Compound  Space group  System  Method  Remark  Work function [eV]  experimental value
(11-20)-oriented rhombohedral Al surface  R-3m, no. 166  11.4 Å film  HSE06  doubtful  4.15  Al (Fm-3m): work function = 4.28 eV (clean metal electrode)